Computed values

According to optB86b-vdW, a bilayer of GaSe-type Ga2SSe (Se-Ga-Ga-S from the bottom) on GaSe in AbbA AccA stacking (sites lettered from the bottom, anions in capitals, strained to a common lattice) (remark: not checked against measurements; sensitive to the choice of valence shells) has an E − E(AbbA BaaB) of 65.87 meV per unit cell and a distance from the top atomic plane of the lower layer to the bottom atomic plane of the upper layer of 3.845 Å.
At the optB86b-vdW level, a bilayer of GaSe-type GaInS2 (S-Ga-In-S from the bottom) on GaSe in AbbA AccA stacking (sites lettered from the bottom, anions in capitals, strained to a common lattice) (remark: not checked against measurements; sensitive to the choice of valence shells) shows an E − E(AbbA BaaB) of 70.93 meV per unit cell and a distance from the top atomic plane of the lower layer to the bottom atomic plane of the upper layer of 3.790 Å.